Calculated properties

Task: estimate the PBEsol on rescaled r2SCAN geometries result for N trapped at a vacancy of Si in rhodium silicide RhSi (Pnma, No. 62) (2 Si and 3 Rh around the nitrogen atom) (remark: not checked against measurements).
Answer: binding energy of interstitial nitrogen to the vacancy excluding ZPE (positive for attraction) 1.08 eV and vacancy trap binding energy for the nitrogen interstitial (attraction positive, r2SCAN ZPVE included) 1.13 eV

Q: What does r2SCAN+rVV10 on rescaled r2SCAN geometries give for N trapped at a vacancy of Al in Pt-Al compound PtAl₂ (Fm3̄m, No. 225) (N with 4 Al neighbors, one Pt vacates its site to form the antisite Pt_Al) (remark: not checked against measurements; a lower, broken-up form of the interstitial isn't counted)?
A: The binding energy of interstitial nitrogen to the vacancy excluding ZPE (positive for attraction) is 1.04 eV and the vacancy trap binding energy for the nitrogen interstitial (attraction positive, r2SCAN ZPVE included) is 1.04 eV.